DFT results

1. Nb10AgAu (#12): DFT (r2SCAN) average distance between Ag and its 14 nearest neighbours 3.043 Å, average distance between Au and its 14 nearest neighbours 3.045 Å
2. LiZr3 (I4/mmm), W substituting for Li, 1 in 8: DFT (r2SCAN) ΔE_sub 0.22 eV